[PET-OMAD-S (machine-learned potential)] ScNbN2 (P-6m2): formation enthalpy = -1.7 eV atom⁻¹
[MACE-MPA-0 (machine-learned potential)] Ba2CoB2O6 (R-3m, No. 166): lowest ω_opt(Γ) (< 0 if imaginary) = 28.78 cm⁻¹
[HSE06] Zr6Co4AgAu (I4/mmm, No. 139), [001] axis strained uniaxially by -0.5%: volume per atom = 17 Å3/atom
[MACE-MPA-0 (machine-learned potential)] SrOs2O6 (P6_3/mcm, No. 193): K0 = 84 GPa
[LAK] Y4BiSb3 (Cmmm, No. 65), at a pressure of 4 GPa: density of electronic states g(E) within roughly 0.2 eV on either side of the Fermi level = 0.120 states/eV per atom
[PBEsol] Ta4V2FeCo (P4/mmm, No. 123): formation enthalpy = -0.1 eV atom⁻¹
[PBEsol] Cu3TeF8 (C222, No. 21): density of electronic states g(E) within roughly 0.4 eV on either side of the Fermi level = 0.531 states/eV per atom, spin polarization ratio near the Fermi energy = -61.11 %, maximum site-projected spin moment = 0.305 μ_B
[PBEsol] Ti2Ir6B (Fm-3m): volume per atom = 14 Å3/atom